An O atom (neighbours Zn at 1.96 Å (which has 3 O), Zn at 2.03 Å (4 O), In at 2.18 Å (6 O), In at 2.37 Å (4 O); 3.49 Å from the defect) at an O vacancy (charge +1; the missing O was bonded to 3 In; nearest metals In at 2.0 Å, In at 2.3 Å, In at 2.4 Å, Ga at 3.3 Å and Ga at 3.7 Å) in low-density a-InGaZnO$_{4}$ (ρ = 4.75 g/cm³) was studied in LAK on r2SCAN geometries (remark: a learned potential made the glass; this form is never the stable one in HSE06), where its integrated s spin density within the atom's PAW sphere equals 0.007 electrons and its atomic p spin population (PAW sphere) equals 0.073 electrons.